Calculated properties

r2SCAN+rVV10 predicts that trichloro(cyclopentadienyl)hafnium adsorbed on a full inhibitor layer of acetic acid (bound by AcOH + NH2* → C2H3O2* + NH3; 4.3 per nm²) on amorphous Si3N4 film surface with NH2 and NH site densities of 4.3 and 4.3 nm⁻², respectively (in-plane cell area 1.16 nm²) (remark: one patch of a glass that a learned potential made; the slab has a lower form) has a d_min(Cl_molecule–H_surface) of 2.30 angstrom, a d_min(Hf_molecule–N_surface) of 2.58 angstrom, a smallest separation between an Hf atom of the molecule and an O atom of an inhibitor of 2.17 angstrom, a precursor Hf height above the top non-hydrogen atom of the undisturbed layer of -0.3 angstrom and a Q_Bader(adsorbate) of -0.07 e.
r2SCAN+rVV10 predicts that MoO2Cl2 adsorbed on a full inhibitor layer of (dimethylamino)trimethylsilane (bound by SiMe3(NMe2) + H* → SiC3H9* + C2H7N; 2.7 per nm²), less one molecule per cell, on amorphous Al2O3 surface with an OH density of 7.2 nm⁻² (in-plane cell area 1.11 nm²) (remark: one patch of a glass that a learned potential made; the slab has a lower form) has a d_min(Cl_molecule–H_surface) of 2.36 angstrom, a d_min(O_molecule–H_surface) of 1.72 angstrom, a d_min(Mo_molecule–O_surface) of 2.13 angstrom, a precursor Mo height above the top non-hydrogen atom of the undisturbed layer of -1.7 angstrom and a Q_Bader(adsorbate) of -0.16 e.